Calculated properties

| compound | system | theory | remark | C_Q(¹⁷O) [MHz] | η (EFG) |
|---|---|---|---|---|---|
| a-InGaZnO4 at a low density of 5.53 g/cm³ | O atom (bonded to 2 In and 1 Ga; 3.16 Å from the defect) at interstitial H (charge -1; as a hydroxyl; nearest metals Zn at 2.3 Å, In at 2.5 Å, In at 2.6 Å, In at 3.0 Å and Ga at 3.5 Å) | r²SCAN | such values missed their lab check; a learned potential made the glass; metals trap two of the electrons, and in HSE06 such forms are almost never as stable as charge +1; includes a lasting rearrangement of the glass | 4.27 | 0.19 |